| Formula | Space group | Functional | Energy offset between the first and second valence bands [eV] |
|---|---|---|---|
| Rb₂Tl₃NpO₆ | C2/m | r²SCAN | 0.52 |